{"compound": "simple cubic Sn", "method": "PBE+SOC", "calculated E_g [eV]": 0.00, "lab value": "Sn (α (gray tin)): band gap = 0.0 eV"}